ZnGaInO4 (P2/m), manganese at the gallium position, Ga and Zn ordered in rows, charge -1, spin 5/2, about Cs symmetry, nucleus: In with 6 O at 2.15 to 2.22 Å, 3.63 Å from the atom with the most spin, mean of 2 alike
functional: DD-PBE0 on HSE06 geometries
remark: the isotropic part lacks core polarization
isotropic ¹¹⁵In hyperfine coupling a: 10.1 MHz
axial ¹¹⁵In hyperfine coupling b (A∥ = a + 2b): 0.47 MHz